When In5GaAsN5 (Cm) is calculated with DFT-LDA, the enthalpy of mixing ΔH_mix from the Cm end members In5GaAs6 and In5GaN6 is 111.5 meV atom⁻¹.
We ran GGA-PBEsol on the (100) surface of LaCu2Ge2 (I4/mmm) (4.2 Å film) (remark: doubtful) and found that its density of states N(E) averaged over approximately E_F ± 0.2 eV is 0.340 states/eV per atom.
We ran HSE06@PBE on m-GaTe and found that its calculated band-gap energy is 1.27 eV. Experiment gives it a band gap of 1.8 eV (layered, 0 K).
When a sheet of Hf3S4Se2 (C2/m) (1 layer) is calculated with PBE0@PBE, the calculated E_g (direct) is 2.448 eV.